Computed values

P on N's site next to a vacancy of N in wurtzite GaN (P63mc) (charge 0, spin 1/2, about Cs symmetry, nucleus: Ga with 4 N at 1.93 to 1.94 Å, 6.19 Å from the atom with the most spin) was studied in DFT-HSE06, where its e²qQ/h for ⁶⁹Ga equals 3.43 MHz, its EFG asymmetry parameter η equals 0.11, its Voronoi spin population of the atom equals 0.010 electrons, its local s-channel spin population (PAW-sphere projection) equals 0.003 electrons, its site-projected net spin of p character (PAW sphere) equals 0.006 electrons and its d-orbital spin population in the atom's PAW sphere equals 0.002 electrons.